First-principles data

crystal & system & method & remark & initial-state gallium 1s core-electron binding energy minus its mean value in the film without defects [eV] & initial-state Ga 1s core-level shift (CLS) from the same atom's binding energy in the pristine structure [eV] \\
\hline
a-GaZnO (Ga:Zn = 2:1) & Ga atom (bonded to 4 O; 3.28 Å from the defect) at interstitial H (charge -1; as H on metal; nearest metals Zn at 1.7 Å, Zn at 1.7 Å, Ga at 2.5 Å, Ga at 3.1 Å and Ga at 3.3 Å) & r²SCAN & not checked against measurements; a learned potential made the glass; usually not the lowest form at this charge; includes a lasting rearrangement of the glass; without the cell's charged background, about 0.2 eV higher per unit of positive charge; with the core hole its sign may differ & -0.38 & -0.22 \\
amorphous Ga2O3 & Ga atom (bonded to 4 O; 2.64 Å from the defect) at interstitial H (charge -1; as a hydroxyl; nearest metals Ga at 2.4 Å, Ga at 2.6 Å, Ga at 2.6 Å, Ga at 2.7 Å and Ga at 2.8 Å) & r²SCAN & not checked against measurements; a learned potential made the glass; metals trap two of the electrons; includes a lasting rearrangement of the glass; without the cell's charged background, about 0.2 eV higher per unit of positive charge; with the core hole its sign may differ & 0.00 & -0.04 \\
amorphous In-Ga-Zn-O (In:Ga:Zn = 1:2:1) & Ga atom (bonded to 5 O; 3.99 Å from the defect) at an O vacancy holding one H (charge +1; as H on metal; the missing O was bonded to 2 In and 1 Ga; nearest metals Ga at 1.9 Å, In at 2.3 Å, In at 2.3 Å, Zn at 3.0 Å and In at 3.7 Å) & r²SCAN & not checked against measurements; a learned potential made the glass; without the cell's charged background, about 0.2 eV higher per unit of positive charge; with the core hole its sign may differ & 0.19 & 0.13 \\
a-GaZnO (Ga:Zn = 5:1) & Ga atom (bonded to 5 O; 3.24 Å from the defect) at interstitial H (charge -1; as a hydroxyl; nearest metals Ga at 2.4 Å, Ga at 2.6 Å, Zn at 2.6 Å, Ga at 2.7 Å and Zn at 2.9 Å) & r²SCAN & not checked against measurements; a learned potential made the glass; metals trap two of the electrons; includes a lasting rearrangement of the glass; without the cell's charged background, about 0.2 eV higher per unit of positive charge; with the core hole its sign may differ & 0.32 & 0.24 \\
amorphous In-Ga-Zn-O (In:Ga:Zn = 1:4:1) & Ga atom (bonded to 4 O; 3.17 Å from the defect) at interstitial H (charge +1; as a hydroxyl; nearest metals Zn at 2.4 Å, Ga at 2.5 Å, Ga at 2.5 Å, In at 2.7 Å and In at 2.8 Å) & r²SCAN & not checked against measurements; a learned potential made the glass; without the cell's charged background, about 0.2 eV higher per unit of positive charge; with the core hole its sign may differ & -0.32 & 0.13 \\
a-InGaO (In:Ga = 1:5) & Ga atom (bonded to 4 O; 3.70 Å from the defect) at interstitial H (charge -1; as H on metal; nearest metals Ga at 1.6 Å, In at 2.1 Å, Ga at 3.0 Å, Ga at 3.0 Å and Ga at 3.3 Å) & r²SCAN & not checked against measurements; a learned potential made the glass; usually not the lowest form at this charge; without the cell's charged background, about 0.2 eV higher per unit of positive charge; with the core hole its sign may differ & -0.28 & -0.03 \\
amorphous In-Ga oxide (In:Ga = 1:2) & Ga atom (bonded to 4 O; to 5 O without the defect; 2.81 Å from the defect) at interstitial H (charge -1; as a hydroxyl; nearest metals Ga at 2.4 Å, In at 2.7 Å, Ga at 2.8 Å, Ga at 3.1 Å and Ga at 3.2 Å) & r²SCAN & not checked against measurements; a learned potential made the glass; metals trap two of the electrons, and in HSE06 such forms are almost never as stable as charge +1; includes a lasting rearrangement of the glass; without the cell's charged background, about 0.2 eV higher per unit of positive charge; with the core hole its sign may differ & 0.10 & 0.43 \\
amorphous In-Ga-Zn-O (In:Ga:Zn = 1:3:2) & Ga atom (bonded to 4 O; 3.49 Å from the defect) at interstitial H (charge -1; as H on metal; nearest metals Ga at 1.8 Å, Zn at 1.8 Å, Zn at 2.8 Å, In at 2.9 Å and Ga at 3.1 Å) & r²SCAN & not checked against measurements; a learned potential made the glass; usually not the lowest form at this charge; without the cell's charged background, about 0.2 eV higher per unit of positive charge; with the core hole its sign may differ & 0.20 & 0.06 \\